Task: estimate the r2SCAN result for RbGa3O5 (R-3c).
Answer: E_form -2.00 eV per atom

Task: estimate the r2SCAN result for K3W2O7 (I4/mmm).
Answer: E_form -2.32 eV per atom

Q: What does r2SCAN give for Y3Bi13O24 (R3)?
A: The E_form is -1.76 eV per atom.

Task: estimate the r²SCAN+rVV10 result for Na3AlTe3 (Cmce).
Answer: E_form -0.94 eV per atom

Q: What does r2SCAN give for Hf3Ta2Ge2As2 (Pnma)?
A: The E_form is -0.65 eV per atom.

Q: What does r2SCAN give for ScMg4Rh4Ga (R-3m)?
A: The E_form is -0.58 eV per atom.

Task: estimate the r²SCAN+rVV10 result for Cu3PO4 (P-3m1).
Answer: E_form -1.28 eV per atom

Task: estimate the r²SCAN+rVV10 result for K2TaNbTe4 (P-6m2).
Answer: E_form -0.72 eV per atom

Task: estimate the r2SCAN result for Li5Mo7N12 (Pm).
Answer: E_form -0.78 eV per atom

Q: What does r²SCAN+U give for sodium wolframate (Fd-3m)?
A: The E_form is -2.28 eV per atom.
In experiments on it, the formation enthalpy is -1547 kJ/mol.

Q: What does r2SCAN give for Ti7Ga2Sn2B8 (Pmn21)?
A: The E_form is -0.85 eV per atom.

Q: What does HSE06 give for ScAl2SiSe4 (P-3m1)?
A: The E_form is -1.11 eV per atom.

Q: What does r2SCAN give for TiC (P63/mmc)?
A: The E_form is -0.83 eV per atom.
As measured, TiC (Fm-3m) has a formation enthalpy of -184.5 kJ/mol (298.15 K).

Task: estimate the r2SCAN result for ZrNbNi3Si (R3m).
Answer: E_form -0.54 eV per atom

Task: estimate the r2SCAN result for Pt5Hg2AlSi7 (R3m).
Answer: E_form -0.47 eV per atom

Q: What does r2SCAN give for La2LuGa4AlO12 (I41/acd)?
A: The E_form is -2.89 eV per atom.